Calculated properties

[r2SCAN] Nb4SnC2S (space group P-6m2), neutral Sn monovacancy (VSn), supercell size: 32 atoms: density of states within about 0.4 eV of the Fermi level = 0.436 states/eV per atom
[r²SCAN+D3(BJ)] 2H-NbS2 (space group P6_3/mmc), Ru dopant on a Nb site (RuNb), 1 in every 8 substituted: density of states within about 0.4 eV of the Fermi level = 0.415 states/eV per atom
[LDA] NiV2Se6 (space group C2/m), Sn dopant on a vanadium site (Sn_V), 1 in every 6 substituted: density of states within about 0.4 eV of the Fermi level = 0.462 states/eV per atom
[AM05] BaPd4B (space group Pnma), neutral B monovacancy (VB), supercell size: 24 atoms: density of states within about 0.4 eV of the Fermi level = 0.349 states/eV per atom
[PBEsol] IrCoNi2Al4 (space group I4mm), neutral Al monovacancy (VAl) (site 1 of 2), supercell size: 32 atoms: density of states within about 0.4 eV of the Fermi level = 0.498 states/eV per atom
[rev-vdW-DF2] Ba2Cd (space group I4/mmm), Sn dopant on a Cd site (SnCd), 1 in every 9 substituted: density of states within about 0.4 eV of the Fermi level = 0.953 states/eV per atom
[BLYP] Ti2WP2 (space group P4/mbm): density of states within about 0.4 eV of the Fermi level = 0.650 states/eV per atom
[LDA] Y3NiZn2Al3 (space group P-62m): density of states within about 0.4 eV of the Fermi level = 0.671 states/eV per atom
[r2SCAN] Y2PdAg (space group Fm-3m), Zn dopant on an Ag site (ZnAg), 1 in every 8 substituted: density of states within about 0.4 eV of the Fermi level = 0.637 states/eV per atom
[HSEsol] Ba3AlSb2SO8 (space group Cm), intermediate defect pair: density of states within about 0.4 eV of the Fermi level = 0.075 states/eV per atom
[PBEsol] Rh2PdZn9 (space group P4/mmm), neutral Pd monovacancy (VPd), supercell size: 48 atoms: density of states within about 0.4 eV of the Fermi level = 0.363 states/eV per atom
[r²SCAN-L] CaMg2Cu2 (space group C2/m): density of states within about 0.4 eV of the Fermi level = 0.453 states/eV per atom
[HSEsol] Al8C3N4 (space group R-3m), Br dopant on a N site (BrN) (site 2 of 2), 25% Br doping: density of states within about 0.4 eV of the Fermi level = 0.084 states/eV per atom
[r²SCAN+rVV10] Ba2Au4ZnGa3 (space group C222): density of states within about 0.4 eV of the Fermi level = 0.500 states/eV per atom
[HISS] La4As3Se (space group P2/c): density of states within about 0.4 eV of the Fermi level = 0.225 states/eV per atom
[r2SCAN] LaIrAuAl5 (space group Imm2): density of states within about 0.4 eV of the Fermi level = 0.304 states/eV per atom
[HISS] Ti2MnPt2PdAl2 (space group P-4m2), neutral Pt monovacancy (VPt) (next to 4 Al, 4 Mn and 4 Ti), supercell size: 32 atoms: density of states within about 0.4 eV of the Fermi level = 0.305 states/eV per atom
[PBEsol] Y3Pd8Au (space group Cm), Cu dopant on a Pd site (CuPd) (site 4 of 4), 1 in every 24 substituted (remark: doubtful: the cells may differ in a second way, such as a distortion that only some of them made, so their differences needn't come from the stated change): density of states within about 0.4 eV of the Fermi level = 0.477 states/eV per atom
[r2SCAN] V6WMo (space group Amm2): density of states within about 0.4 eV of the Fermi level = 1.234 states/eV per atom
[PBEsol] MnFe6Pt2Ni (space group P4mm), Co dopant on a Fe site (CoFe) (next to 8 Fe and 4 Ni), 3.33% Co doping (remark: doubtful): density of states within about 0.4 eV of the Fermi level = 1.044 states/eV per atom, spin polarisation near the Fermi level = -23.11 %, net spin moment of the cell = 79.06 μB, largest spin moment on one atom = 2.890 μB
[HSE06] alpha-Ti, substitutional Cr dopant (CrTi), 1 in every 36 substituted: density of states within about 0.4 eV of the Fermi level = 0.667 states/eV per atom, spin polarisation near the Fermi level = -0.11 %, net spin moment of the cell = 1.899 μB, largest spin moment on one atom = 3.630 μB
[TM] ScNiAl (space group P31m): density of states within about 0.4 eV of the Fermi level = 0.707 states/eV per atom
[vdW-DF2] Zr3Fe2Si3 (space group Cmcm), Sn dopant on a Si site (SnSi) (next to 2 Fe and 7 Zr), 1 in every 18 substituted: density of states within about 0.4 eV of the Fermi level = 0.841 states/eV per atom
[r2SCAN] HfTaCN (space group P3m1), O dopant on a C site (OC), 1 in every 9 substituted: density of states within about 0.4 eV of the Fermi level = 0.248 states/eV per atom
[PBEsol] Mg2Ga (space group P63/mmc), In substituting for Mg, 1 in 36: density of states within about 0.4 eV of the Fermi level = 0.387 states/eV per atom
[HSE03] Ti2Ir6B (space group P4/mmm): density of states within about 0.4 eV of the Fermi level = 0.296 states/eV per atom
[r2SCAN] BaPd4Bi2 (space group P4_2/mnm), Sn dopant on a Bi site (SnBi), 1 in every 8 substituted: density of states within about 0.4 eV of the Fermi level = 0.533 states/eV per atom
[LDA] HfTiAsP (space group P-6m2), Si substituting for As (next to 6 Hf), 25% Si: density of states within about 0.4 eV of the Fermi level = 0.465 states/eV per atom
[PBEsol] Y5Sc3 (space group P4mm): density of states within about 0.4 eV of the Fermi level = 1.653 states/eV per atom
[rev-vdW-DF2] CoGa2Al6 (space group P31m): density of states within about 0.4 eV of the Fermi level = 0.281 states/eV per atom
[r²SCAN+rVV10] HfCoAl (space group P31m): density of states within about 0.4 eV of the Fermi level = 0.644 states/eV per atom
[PBEsol] Pt5Se9Te (space group P1): density of states within about 0.4 eV of the Fermi level = 0.292 states/eV per atom